{"compound": "Cs₂CdO₂", "space_group": "I4/mmm", "method": "PBEsol+D3(BJ)", "remark": "doubtful: it includes the strain energy of another functional's geometry", "E_form [eV/atom]": -1.15}
{"compound": "ordered Mg₀.₂₅Hg₀.₇₅S₀.₅Te₀.₅", "space_group": "Amm2", "method": "DFT-HSE06", "E_form [eV/atom]": -0.46}
{"compound": "ordered Zr₃In₀.₅Ga₀.₅", "space_group": "Pm3̄", "method": "rev-vdW-DF2", "E_form [eV/atom]": -0.27}
{"compound": "W₂RhC", "space_group": "P6₃/mmc", "method": "DFT (LDA)", "E_form [eV/atom]": -0.04}